At the DFT (r2SCAN) level, La5Ru4P4O6 in I4/mmm shows a net spin moment of 0.00 μB/atom.
At the DFT (r2SCAN) level, the (31-1) surface of Sc3ZrN3 in Cm shows a surface energy γ of 1.45 J/m².
According to DFT (r2SCAN), Li3Cu3Ta2Te8 in R3m has an incompressibility of 18 GPa.
According to DFT (r2SCAN), Cs3RbPb2Si2 in P-42c (temperature: 300) has a maximum directional lattice thermal conductivity at 300 K from the Boltzmann transport equation with r2SCAN of 0.15 W m-1 K-1, an average lattice thermal conductivity κ_L at 300 K without isotope scattering (Boltzmann transport equation, r2SCAN) of 0.14 W m-1 K-1, a four-phonon scattering fraction for heat-carrying modes at 300 K from the Boltzmann transport equation with r2SCAN of 19.7 %, a mean free path above which phonons carry half of the heat at 300 K (Boltzmann transport, r²SCAN) of 7.9 nm, a lattice thermal conductivity along the a axis at 300 K from the Boltzmann transport equation with r2SCAN of 0.15 W m-1 K-1 and a BTE-calculated b-direction phonon thermal conductivity κ_ph at 300 K in r2SCAN of 0.15 W m-1 K-1.
At the DFT (r2SCAN) level, La2Ni2I in C2 shows a ρ of 6.58 g/cm³, a formation energy with respect to competing phases of -71 meV per atom, a cohesive energy E_c of 4.47 eV per atom and a DOS at the Fermi level of 0.65 per eV per atom.
According to DFT (r2SCAN), Sc8Bi7Se in Fm-3m has a volume per atom of 26.3 Å^3/atom.
At the DFT (r2SCAN) level, the (001) surface of FeRuSi4 in Cmce (no spin) (remark: may be polar) shows a surface energy γ of 2.10 J/m².
According to DFT (r2SCAN), Ca6SiBi2 in P2_1/c has an incompressibility of 25 GPa.
According to Boltzmann equation in r²SCAN, with In's mass set to 63.5, CuInCr4S8 in F-43m (temperature: 300, mass of: In, mass: 63.5) has an average frequency-normalised phonon broadening at 300 K from Boltzmann transport in r2SCAN with a modified mass for one element of 0.81 %, a wave-like tunneling fraction of the lattice thermal conductivity at 300 K from the Boltzmann transport equation in r2SCAN with the mass of one element altered of 1.56 %, a relative weight of four-phonon processes in the scattering of heat-conducting phonons at 300 K after changing the mass of one atomic species (r2SCAN Boltzmann transport) of 6.0 % and a phonon mean free path at 50% cumulative lattice thermal conductivity at 300 K (BTE, r2SCAN, one element's mass changed) of 146.6 nm.
At the DFT (r2SCAN) level, Zr9S in Fddd shows a shear modulus of 25 GPa and a modulus of elasticity in tension of 70 GPa.
At the DFT (PBEsol) level, a Fe4RuSi5(100) slab in Pmma (no spin) shows a surface energy γ of 1.92 J/m².
At the anisotropic Eliashberg theory in r²SCAN level, YMg2Si2 in P4/mmm (spin-orbit: if heavy) shows an anisotropic Eliashberg T_c (r2SCAN, with any spin-orbit correction) of 0.0 K.
At the r²SCAN+U level, trirutile nickel antimonate shows a volume per atom of 11.2 Å^3/atom.
According to hybrid DFT (HSE06), Sc2WO6 in P321 has a volume per atom of 11.7 Å^3/atom.
According to DFT (r2SCAN), MgTiTaN3 in P-6m2 has a shear modulus of 177 GPa and a modulus of elasticity in tension of 431 GPa.
According to DFT (r2SCAN), ordered Ge0.75Si0.25 in Pmc2_1 has an optical dielectric constant calculated with r2SCAN of 13.97.
According to DFT (r2SCAN), NaTaO2 in P2_1/m has a ρ of 8.81 g/cm³, a formation energy with respect to competing phases of 183 meV per atom and a cohesive energy E_c of 5.95 eV per atom.
At the r²SCAN+U level, FeCr3O6 in R3 shows a net spin moment of 0.40 μB/atom.
At the DFT (r2SCAN) level, Li3GeSb3Te7 in R3 shows an incompressibility of 25 GPa.
At the r²SCANh level, yttrium titanium tantalate (YTiTaO6) in P3 shows a calculated minimum direct band gap of 4.87 eV, a bandgap calculated with spin–orbit coupling (SOC) of 4.81 eV, a ρ of 6.17 g/cm³ and a formation energy with respect to competing phases of 34 meV per atom.
At the DFT (r2SCAN) level, cristobalite-type boron arsenate in I-4 (temperature: 300, grain: 20) shows a lattice thermal conductivity κ_L in the c direction at 300 K from the phonon BTE with the r2SCAN functional of 37.35 W m-1 K-1.
According to Boltzmann equation in r²SCAN, VO in Pmmn (temperature: 300) has a mean relative spectral width of the phonon modes at 300 K from Boltzmann transport theory at the r²SCAN level of 0.68 % and an off-diagonal fraction κ_OD/κ_L at 300 K (BTE, r2SCAN) of 0.32 %.
At the DFT (r2SCAN) level, NaPd3Hg5 in Amm2 shows a calculated energy band gap of 0.00 eV.
At the SCAN level, bismuth stannate (Bi2Sn2O7) in I-42d shows a ρ of 8.34 g/cm³.